Computed values

formula; space group; method; K0 [GPa]
Pb2InTe2Br; Immm, orthorhombic; r2SCAN+rVV10; 32
CsSe3S3; P-1, triclinic; r2SCAN+rVV10; 13
Mg3ZrS4; P63/mmc, hexagonal; r²SCAN; 93
Na2CdO2; C2/c, monoclinic; r²SCAN; 60